Q: What does r2SCAN+rVV10 give for RhAuTe2 (R-3m)?
A: The colour CIELAB (L*) is 72, the colour CIELAB (a*) is -1, the colour CIELAB (b*) is 1 and the colour CIELAB (C*) is 1.

Q: What does r2SCAN give for In2Pd4Zr3 (P-3m1)?
A: The colour CIELAB (L*) is 74, the colour CIELAB (a*) is 1, the colour CIELAB (b*) is 4 and the colour CIELAB (C*) is 5.